Calculated properties

1. rhombohedral BaSb2B2O7 (R32, #155): r2SCAN meta-GGA magnetization M 0.0 μB per atom
2. monoclinic samarium hafnium fluoride (SmHfF7) (P2_1, #4): r²SCAN+rVV10 (remark: 4f moments left out) magnetization M 0.0 μB per atom
3. orthorhombic intermetallic LuCoAl (Amm2, #38): r2SCAN meta-GGA (remark: the magnetic order is undecided) magnetization M 0.0 μB per atom
4. monoclinic aluminum tungsten technetium oxide (Al7W8TcO32) (Cm, #8): r²SCAN+U (remark: the magnetic order is undecided) magnetization M 0.0 μB per atom
5. Ti2Ni3Ir3 (Pmmm): r²SCAN+rVV10 magnetization M 0.1 μB per atom
6. monoclinic Na4MgSi2Se6 (C2, #5): r²SCANh magnetization M 0.0 μB per atom
7. orthorhombic palladium lead arsenide (Pd4PbAs3) (Imm2, #44): r2SCAN meta-GGA magnetization M 0.0 μB per atom
8. tetragonal intermetallic Sc2Pt2Sn (P4/mbm, #127): r2SCAN meta-GGA magnetization M 0.0 μB per atom
9. orthorhombic hafnium manganese boride (HfMnB3) (Cmcm, #63): r2SCAN meta-GGA magnetization M 0.0 μB per atom
10. Tm4Zr3O12 (P-1): r²SCAN+rVV10 (remark: 4f moments left out) magnetization M 0.0 μB per atom
11. triclinic lanthanum manganese aluminum selenide (La12Mn3Al4Se28) (P1, #1): r2SCAN meta-GGA (remark: the magnetic order is undecided) magnetization M 0.1 μB per atom
12. x-Ca2SiO4 (P21/c): r2SCAN meta-GGA magnetization M 0.0 μB per atom
13. Be8Si8Sb15Se (C2): HSEsol magnetization M 0.0 μB per atom
14. CdI2-type RhTe2: r²SCAN+D4 magnetization M 0.0 μB per atom
15. cubic Zr3GeTe3 (I4_132, #214): r²SCAN+rVV10 magnetization M 0.0 μB per atom
16. V3O7 (I4/mmm): r2SCAN meta-GGA (remark: the magnetic order is undecided) magnetization M 0.1 μB per atom
17. Ti2CuAl3 (R-3m): r2SCAN meta-GGA magnetization M 0.3 μB per atom
18. tetragonal intermetallic MnFeCo2 (P4/mmm, #123): r2SCAN meta-GGA magnetization M 2.3 μB per atom
19. monoclinic barium strontium ruthenium oxide (Ba3SrRu2O9) (C2/c, #15): r²SCAN+rVV10 magnetization M 0.0 μB per atom
20. tetragonal intermetallic Zr2Au3 (P4/nmm, #129): DFT (PBEsol) magnetization M 0.0 μB per atom
21. triclinic mercury cadmium ruthenium selenide (Hg3Cd8RuSe12) (P1, #1): r²SCAN+rVV10 magnetization M 0.0 μB per atom
22. tetragonal intermetallic V6MoMn (P4/mmm, #123): r2SCAN meta-GGA magnetization M 0.0 μB per atom
23. orthorhombic barium zinc oxide (BaZn2O3) (Pna2_1, #33): r2SCAN meta-GGA magnetization M 0.0 μB per atom
24. rhombohedral zinc iron chromium oxide (Zn2FeCr3O8) (R-3m, #166): r²SCAN+U magnetization M 0.0 μB per atom
25. hexagonal thorium chloride (ThCl2) (P6_3/mmc, #194): r²SCAN+rVV10 magnetization M 0.0 μB per atom
26. tetragonal SrCuTeF (P4/nmm, #129): r2SCAN meta-GGA magnetization M 0.0 μB per atom
27. SmCuIn (P-62m): r2SCAN meta-GGA (remark: 4f moments left out) magnetization M 0.0 μB per atom
28. cubic calcium nickel oxide (Ca26NiO27) (Fm-3m, #225): r2SCAN meta-GGA (remark: the magnetic order is undecided) magnetization M 0.0 μB per atom
29. IrGe32Si31 (P-43m): r2SCAN meta-GGA magnetization M 0.0 μB per atom
30. orthorhombic calcium scandium oxide (CaSc2O4) (Cmcm, #63): HSEsol magnetization M 0.0 μB per atom
31. tetragonal lead titanium oxide (Pb3TiO5) (P4mm, #99): r2SCAN meta-GGA magnetization M 0.0 μB per atom
32. tetragonal intermetallic Ta4NbW4 (I4/mmm, #139): r2SCAN meta-GGA magnetization M 0.0 μB per atom